Computed values

compound, symmetry, functional, ε_1 at 633 nm, imaginary part of the dielectric function at 633 nm
cubic Fe2IrAl, F-43m, r²SCAN, -2.4, 31
tetragonal Ti4MoCo5, P4/mmm, r²SCAN, 12, 23